DFT results

crystal, space group, functional, ρ_calc [g/cm3], ΔE vs. competing phases [meV/atom]
C3O3N3Cl3, R-3c, r²SCAN+D4, 1.94, 315